## FeTiTaO6 (space group P4_2nm, No. 102)
r2SCAN+U shifted to the HSE06 gap results
onset of direct absorption at 1 per μm: 3.75 eV
calculated onset above band gap: 0.31 eV
onset of direct absorption at 10 per μm: 4.07 eV
direct absorption at 589 nm: 0.00 per μm
efficiency of an ideal solar cell 0.5 μm thick by direct absorption: 0.6 %